DFT results

We ran r2SCAN+rVV10 on Ti adatom on a free-standing 1T-TiS2 monolayer containing a single top-layer S vacancy (as adsorbed, bottom-side approach) (remark: this method missed its lab check) and found that its out-of-plane position relative to the sheet centre plane is -2.30 Å.
When Hf adatom on a free-standing 1T-PtSe2 monolayer containing a single top-layer Se vacancy (relaxed adsorption geometry, approach from above) is calculated with r2SCAN+rVV10 (remark: this method missed its lab check), the out-of-plane position relative to the sheet centre plane is 1.21 Å.
When Zr adatom on a free-standing 1T-PtSe2 monolayer containing a single top-layer Se vacancy (relaxed adsorption geometry, approach from above) is calculated with r2SCAN+rVV10 (remark: this method missed its lab check), the out-of-plane position relative to the sheet centre plane is 1.22 Å.
We ran r2SCAN+rVV10 on single Hf atom on free-standing monolayer 1H-WS2 with one S of the top layer substituted by O (as adsorbed, bottom-side approach) (remark: this method missed its lab check) and found that its out-of-plane position relative to the sheet centre plane is -2.63 Å.